Computed values

a-HfO2 with an OH site density of 6.7 sites/nm², reaction [C11H19O2]* + HfCp(NMe2)3 → NMe2* + [C11H19O2]Hf(C5H5)(NMe2)2* (HfCp(NMe2)3 = (cyclopentadienyl)tris(dimethylamido)hafnium) at a full inhibitor layer of 2,2,6,6-tetramethyl-3,5-heptanedione (enol) (bound by Hthd + OH* → C11H19O2* + H2O; 1.7 per nm²), in-plane cell area 1.19 nm²
functional: HSE06-D3(BJ)//r2SCAN+rVV10
remark: not checked against measurements; from a constrained structure, not a true saddle; one patch of a glass that a learned potential made
saddle-point energy relative to the isolated reactants: 3.94 eV
activation energy from the adsorbed state: 4.72 eV

the gas-phase dissociative ionization e⁻ + C2H5Br → CH3CHBr + H⁺ + 2 e⁻, parent molecule: bromoethane
functional: CCSD(T)//ωB97X-D3(BJ)
0 K thermochemical threshold energy: 17.78 eV

one gallium atom on an unsupported 1H-MoSe2 monolayer with a pair of selenium vacancies stacked directly above one another in the two faces
functional: rev-vdW-DF2 on r2SCAN+rVV10 geometries
remark: not checked against measurements
barrier to cross the sheet from its landing position: 2.40 eV

the reactant complex of the gas-phase reaction Hf(CH3)2Cp2 + HOSiH2OSiH2OH → Hf(OSiH2OSiH2OH)(CH3)2Cp + CpH, singlet; second reactant: a molecular model of a pair of neighbouring silanols; surface modeled: silica
functional: ωB97X-D3(BJ)
ΔS with respect to the free reactants at 298 K and 1 bar: -179.5 J/(mol K)
total Hirshfeld charge of the reactant 1 fragment: 0.02 e

gaseous Rh(acac)(CO), name: (acetylacetonato)(carbonyl)rhodium
functional: ωB97X-D3(BJ)
shortest center-to-ligand Rh-O distance: 1.984 angstrom
center-to-ligand d_max(Rh–O): 1.995 angstrom
Rh–C distance (center to ligand): 1.851 angstrom
θ_min(C–Rh–O): 89 °
θ_max(C–Rh–O): 177 °
O-Rh-O bond angle: 94 °

single Al atom on freestanding 1T-PtSe2 monolayer with one Se vacancy in the top Se layer, where the adatom comes to rest after approaching the upper face
functional: r2SCAN+rVV10
Bader partial charge of aluminum: 2.05 e
Hirshfeld-partitioned spin magnetization on Al: 0.03 μB
total spin moment M_tot: 1 μB
r_min(Al–Pt): 2.33 angstrom

the gas-phase ligand exchange SiBr4 + Al(CH3)3 → SiBr3CH3 + Al(CH3)2Br
functional: ωB97X-D3(BJ)
entropy of reaction at 298 K and 1 bar: 14.3 J/(mol K)
ZPE contribution to the enthalpy of reaction: 6.1 kJ/mol

gas-phase dissociation TiCp(OH) → TiCp + OH
functional: CCSD(T)//ωB97X-D3(BJ)
remark: not checked against measurements; a ground state's spin is unsure
bond dissociation energy at 0 K: 5.62 eV